| Formula | Symmetry | Case | Method | Average DOS within approximately ±0.2 eV of the Fermi level [states/eV per atom] | Spin polarisation of the electronic states near the Fermi level [%] | Largest atomic spin magnetic moment [Bohr magnetons] |
|---|---|---|---|---|---|---|
| rhombohedral PtFe<sub>2</sub> | R32 | cell parameters taken from Ru<sub>2</sub>Pt | WC | 1.160 | -67.78 | 2.827 |